{"formula": "AuPdMg3", "sg": "Cmcm, No. 63", "xc": "r²SCAN", "color coordinate L*": 87, "a* (CIELAB colour)": 0.00, "b* (CIELAB color)": 2, "C*": 2}